First-principles data

Task: estimate the r2SCAN+rVV10 result for Pd (single atom) / free-standing pristine 1L GaS (at its deepest site).
Answer: absolute out-of-plane displacement from the sheet mid-plane 0.00 Å, q_Bader(Pd) -0.44 e, Hirshfeld spin moment of Pd 0.00 μB, net magnetic moment (spin) 0 μB, d_min(Pd–S) 2.48 Å and d_min(Pd–Ga) 2.51 Å

Q: What does r2SCAN+rVV10 give for single Pt atom on S-deficient freestanding monolayer 1T-PtS2, with a closest pair of S atoms removed from the top and bottom surfaces (at the transition state for passing through)?
A: The absolute out-of-plane displacement from the sheet mid-plane is 0.30 Å, the q_Bader(Pt) is 0.07 e, the Hirshfeld spin moment of Pt is 0.00 μB, the net magnetic moment (spin) is 0 μB, the d_min(Pt–S) is 2.24 Å and the nearest-neighbor Pt-Pt distance is 2.50 Å.

Q: What does r2SCAN+rVV10 give for single Pd atom on free-standing monolayer 1H-MoSe2 with a single Mo vacancy (at the transition state for passing through)?
A: The absolute out-of-plane displacement from the sheet mid-plane is 0.00 Å, the q_Bader(Pd) is 0.16 e, the Hirshfeld spin moment of Pd is 0.00 μB, the net magnetic moment (spin) is 0 μB, the d_min(Pd–Se) is 2.44 Å and the d_min(Pd–Mo) is 2.87 Å.

Q: What does rev-vdW-DF2 give for one Pt atom on free-standing monolayer 1H-TaS2 with one Ta vacancy (where it lands) (remark: the same calculation in r2SCAN+rVV10 missed its lab check)?
A: The absolute out-of-plane displacement from the sheet mid-plane is 0.24 Å.

Q: What does r2SCAN+rVV10 give for one Na atom on free-standing graphene with a four-atom vacancy (one C plus its three nearest neighbours removed) whose 6 rim atoms each carry one H (where it lands) (remark: this method missed its lab check)?
A: The absolute out-of-plane displacement from the sheet mid-plane is 1.97 Å.

Task: estimate the r2SCAN+rVV10 result for one Co atom on free-standing pristine monolayer h-BN (at the transition state for passing through).
Answer: absolute out-of-plane displacement from the sheet mid-plane 0.00 Å, q_Bader(Co) 0.37 e, Hirshfeld spin moment of Co 1.09 μB, net magnetic moment (spin) 1 μB, d_min(Co–N) 1.80 Å and d_min(Co–B) 1.82 Å

Task: estimate the r2SCAN+rVV10 result for single Ir atom on freestanding pristine hexagonal bilayer SiO2 (where it lands) (remark: this method missed its lab check).
Answer: absolute out-of-plane displacement from the sheet mid-plane 4.38 Å

Q: What does r2SCAN+rVV10 give for one Ag atom on free-standing graphene with a Stone-Wales defect (where it lands) (remark: this method missed its lab check; the atom heals the defect)?
A: The absolute out-of-plane displacement from the sheet mid-plane is 2.58 Å.